Calculated properties

r2SCAN predicts that Ta substituting for Zr in ZrTi4Mn in C2/m (16.7% Ta) has a density of states within about 0.4 eV of the Fermi level of 0.895 states/eV per atom.

HSE06 predicts that a neutral O vacancy (next to 5 Ba and 1 La) in Ba3LaO4 in C2/m (32-atom cell) has a density of states within about 0.4 eV of the Fermi level of 0.256 states/eV per atom.

HSE06 gives a V_Y^0 center (next to 12 Cu, 1 Mg and 3 Y) in monoclinic Cu8Y3Mg in Cm (simulation box of 36 atoms) a density of states within about 0.4 eV of the Fermi level of 0.473 states/eV per atom.

r2SCAN+D3(BJ) gives monoclinic TaZr2Te6 in C2/m a density of states within about 0.4 eV of the Fermi level of 0.441 states/eV per atom.

r2SCAN+SOC predicts that monoclinic V2Ta16N9 in C2/m (near configuration) has a density of states within about 0.4 eV of the Fermi level of 0.395 states/eV per atom and an interaction energy of the pair (negative for attraction) of 0.002 eV.

HSE03 gives a Ga_Al center in orthorhombic AlY4S3 in Cmmm (1 out of 4) a density of states within about 0.4 eV of the Fermi level of 0.312 states/eV per atom.

HSE06 gives trigonal WTa2TiN4 in P3m1 a density of states within about 0.4 eV of the Fermi level of 0.169 states/eV per atom, a shear modulus (Hill average) of 262.2 GPa, a Young's modulus (Hill average) of 632.0 GPa, an elastic constant C11 of 710.8 GPa, an elastic constant C12 of 199.2 GPa and an elastic constant C13 of 139.9 GPa.

r2SCAN gives a Rh_Ni center in tetragonal Al2NiO4 in I41/amd (1 out of 4) (remark: doubtful: the run may have ended in a false, metastable or unconverged electronic or spin state) a density of states within about 0.4 eV of the Fermi level of 0.105 states/eV per atom.

MS1 gives tetragonal Rh5VMg2B2 in P4/mbm a density of states within about 0.4 eV of the Fermi level of 0.308 states/eV per atom, a spin polarisation near the Fermi level of 32.99 % and a largest spin moment on one atom of 0.638 μB.

MS-PBEl predicts that Nb5TaGe4 in P4/m (remark: doubtful: the average over energy may be far from the value at the Fermi level itself, and can even change the other way) has a density of states within about 0.4 eV of the Fermi level of 0.546 states/eV per atom.

OFR2 predicts that an As_Bi center in hexagonal Sc2PBi in P63/mmc (1 out of 8) has a density of states within about 0.4 eV of the Fermi level of 0.400 states/eV per atom.

PBEsol predicts that a V_Ti^0 center in cubic SnMn4Ti in F-43m (simulation box of 24 atoms) has a density of states within about 0.4 eV of the Fermi level of 1.320 states/eV per atom, a spin polarisation near the Fermi level of 27.04 %, a net spin moment of the cell of 9.244 μB and a largest spin moment on one atom of 0.763 μB.

HSE06 gives a Li_Al center in AlV2C MAX phase in P63/mmc (1 out of 8) a density of states within about 0.4 eV of the Fermi level of 0.423 states/eV per atom.

PBEsol predicts that hexagonal MoHf2N3 in P-6m2 has a density of states within about 0.4 eV of the Fermi level of 0.531 states/eV per atom.

PBEsol gives a Ca_Bi^0 center in hexagonal Bi3Ca5O12 in P-62m (simulation box of 40 atoms) a density of states within about 0.4 eV of the Fermi level of 0.264 states/eV per atom.

r2SCAN+SOC gives tetragonal Rh2V5Ta in P-4m2 a density of states within about 0.4 eV of the Fermi level of 0.888 states/eV per atom.

LDA gives a Pt_Nb^0 center in trigonal PtNbHfS6 in P3m1 (simulation box of 36 atoms) a density of states within about 0.4 eV of the Fermi level of 0.231 states/eV per atom.

r2SCAN gives trigonal RhTi2Sr3O9 in P-3m1 a density of states within about 0.4 eV of the Fermi level of 0.220 states/eV per atom, a spin polarisation near the Fermi level of -65.66 % and a largest spin moment on one atom of 0.532 μB.

HSE06 predicts that a B_i^0 center in orthorhombic Cu9NiPt2 in Cmmm (simulation box of 24 atoms) has a density of states within about 0.4 eV of the Fermi level of 0.190 states/eV per atom.

r2SCAN+SOC predicts that In substituting for Au (site 1 of 3) in Y4Au3Al in Pmm2 (1 in 12) has a density of states within about 0.4 eV of the Fermi level of 0.721 states/eV per atom.

r2SCAN+rVV10 predicts that a Hf_Ni^0 center (3-fold site) in monoclinic Ni2Ti2HfSi3 in Pm (simulation box of 32 atoms) has a density of states within about 0.4 eV of the Fermi level of 0.672 states/eV per atom.

HISS predicts that an O_B center in orthorhombic NiB in Cmcm (dopant: O, 8.33%) has a density of states within about 0.4 eV of the Fermi level of 0.193 states/eV per atom.

HISS predicts that a Se_Mo^0 center (next to 6 S) in monoclinic V2Mo2S5Se3 in Pm (simulation box of 24 atoms) has a density of states within about 0.4 eV of the Fermi level of 0.206 states/eV per atom.

LDA predicts that 1T-NbS2 in P-3m1 has a density of states within about 0.4 eV of the Fermi level of 0.483 states/eV per atom.

BEEF-vdW gives Pd substituting for Pt in L12 Fe3Pt in Pm-3m (1 in 8) a density of states within about 0.4 eV of the Fermi level of 1.087 states/eV per atom, a spin polarisation near the Fermi level of -60.88 %, a net spin moment of the cell of 68.48 μB and a largest spin moment on one atom of 2.753 μB.

HSE06 gives a neutral La-on-Ga antisite in LaGa3 in P63/mmc (24-atom cell) a density of states within about 0.4 eV of the Fermi level of 0.318 states/eV per atom.

r2SCAN gives a Ta_Ti center in CdI2-type TiTe2 (1 out of 9) a density of states within about 0.4 eV of the Fermi level of 0.479 states/eV per atom.

r2SCAN+rVV10 predicts that a Ru_Zn^0 center in tetragonal ZnNi6Ru in P4/mmm (simulation box of 32 atoms) has a density of states within about 0.4 eV of the Fermi level of 0.745 states/eV per atom, a spin polarisation near the Fermi level of -38.83 %, a net spin moment of the cell of 25.52 μB and a largest spin moment on one atom of 1.730 μB.

HSE06 gives a Ga_Zn center (site 3 of 3) in tetragonal Zn11Ca in I41/amd (1 out of 22) a density of states within about 0.4 eV of the Fermi level of 0.185 states/eV per atom.

HSEsol gives Ta2Ti2Cu3 in P3m1 a density of states within about 0.4 eV of the Fermi level of 0.806 states/eV per atom and an energy of mixing from Ta4Cu3 and Ti4Cu3 in the P6/mmm structure of 0.772 meV/atom.

PBEsol gives an Ag_Ni center in orthorhombic Ni4TiHf2Si4 in Immm (1 out of 12) a density of states within about 0.4 eV of the Fermi level of 0.444 states/eV per atom.

PBEsol predicts that a Zr_Ti center (7-fold site) in monoclinic NiPdTi2Si4 in Pm (1 out of 8) has a density of states within about 0.4 eV of the Fermi level of 0.422 states/eV per atom.